Calculated properties

tetragonal Ag₃CuZn₁₂ (space group P4/mmm, No. 123), Hg atom occupying an Ag lattice site (Hg(Ag)) (site 2 of 2), 8.33% Hg substitution; GGA-PBEsol; density of states within about 0.4 eV of the Fermi level 0.267 states/eV per atom
tetragonal Ir₂Nb₃Ru₇ (space group P4̄m2, No. 115); GGA-PBEsol; density of states within about 0.4 eV of the Fermi level 0.966 states/eV per atom
trigonal S₃SeSn₄Te₄ (space group P3m1, No. 156), neutral Te monovacancy (V(Te)) (site 1 of 4), supercell of 36 atoms; r²SCAN+rVV10 (remark: doubtful: the cells may differ in a second way, such as a distortion that only some of them made, so their differences needn't come from the stated change); density of states within about 0.4 eV of the Fermi level 0.222 states/eV per atom
cubic IrTa₃ (space group Pm3̄n, No. 223); DFT-LDA; density of states within about 0.4 eV of the Fermi level 0.576 states/eV per atom
cubic Au₂MnZn (space group Fm3̄m, No. 225); BEEF-vdW; density of states within about 0.4 eV of the Fermi level 0.442 states/eV per atom; spin polarisation near the Fermi level -34.91 %; largest spin moment on one atom 3.776 μB; magnetocrystalline anisotropy (positive for an easy axis) 0.000 meV/atom; magnetocrystalline anisotropy per volume (positive for an easy axis) 0.000 MJ/m³; orbital moment of the most magnetic element -0.029 μB
hexagonal CrN₄V₂W (space group P6̄m2, No. 187), neutral antisite W on the Cr sublattice (W(Cr)), supercell of 32 atoms; GGA-PBEsol; density of states within about 0.4 eV of the Fermi level 0.470 states/eV per atom
monoclinic Ga₂In₂S₃Se₃ (space group C2, No. 5), neutral Se monovacancy (V(Se)) (site 1 of 2), supercell of 30 atoms; GGA-PBEsol; density of states within about 0.4 eV of the Fermi level 0.270 states/eV per atom
tetragonal Au₂BaCaMg (space group I4̄m2, No. 119), Ag atom occupying a Mg lattice site (Ag(Mg)), site fraction 1/5; r²SCAN; density of states within about 0.4 eV of the Fermi level 0.572 states/eV per atom